Simulation summary

Li2VAlO4 (space group Pmmn) by GGA-PBEsol -> G_Hill 53.23 GPa, aggregate Young's modulus Y (VRH) 139.3 GPa, maximum local spin moment 1.383 μ_B
GaAlNP (space group P2221) by r²SCAN -> G_Hill 73.98 GPa, aggregate Young's modulus Y (VRH) 185.5 GPa, frequency of the highest optical mode at Γ in the computed cell 558.6 cm^-1, Poisson's ratio (Hill) 0.254, Vickers hardness (empirical model) 11.17 GPa, longitudinal sound speed in the polycrystalline material 7.596 km/s